First-principles data

## YCuOTe (P4/nmm), (101) surface, ending in Y over CuO
r2SCAN results
γ_surf: 0.68 J m-2

## (001)-oriented orthorhombic Ca3Cu2O5 surface (Immm), top layer O, then Ca
r2SCAN results
γ_surf: 0.91 J m-2